First-principles data

[r2SCAN+rVV10] TaS4 [C2/c]: calculated max. energy gap near EF = 0.642 eV, calculated energy separation between the highest filled and lowest empty states = 0.642 eV
[HSE] HMnNiO3 [Cmc21], Ag substituting for Mn, 1 in 4: calculated max. energy gap near EF = 2.042 eV, calculated energy separation between the highest filled and lowest empty states = 2.042 eV, total magnetic moment per cell = 4 μ_B, maximum site-projected spin moment = 3.443 μ_B